Simulation summary

interstitial O atom in the vicinity of the a-HfO₂/a-InGa₃Zn₂O₈ interface (5.9 Å into the amorphous InGa3Zn2O8 from interface 1, bonded to 1 Ga + 1 O + 1 Zn at charge 0, bonded to 3 Ga at charge -2) was studied in TASK (remark: one site in one model; the glass itself may hold the carrier; includes a wider rearrangement of the stack; not converged with the cell's size; its depth differs with its charge; the same calculation in HSE06 missed its lab check), where its 0/-2 CTL referenced to the VBM of amorphous InGa₃Zn₂O₈ equals 0.81 eV.

Within DFT-HSE06, interstitial Ga atom in the vicinity of the a-Al₂O₃/a-InGa₃Zn₂O₈ interface (6.8 Å into the amorphous InGa3Zn2O8 from interface 1, bonded to 4 O at charge +3, bonded to 1 In + 3 O at charge +1) (remark: one site in one model; one charge is only metastable; includes a wider rearrangement of the stack; not converged with the cell's size; this method missed its lab check) is found to have a +3/+2 CTL referenced to the VBM of amorphous InGa₃Zn₂O₈ of 4.32 eV, a separation between the amorphous InGa₃Zn₂O₈ conduction-band edge and the +3/+2 trap level, E_C − E_t of -1.46 eV, a +3/+2 CTL referenced to the VBM of amorphous Al₂O₃ of 4.10 eV and a separation between the amorphous Al₂O₃ conduction-band edge and the +3/+2 trap level, E_C − E_t of 1.34 eV.